r2SCAN gives orthorhombic Ga2Pd3La2(112) (Cmcm, orthorhombic) a surface energy of 0.95 J/m². r2SCAN predicts that tetragonal Sn16Be15MgP32(111) (P-4, tetragonal) (remark: may be polar) has a surface energy of 0.98 J/m².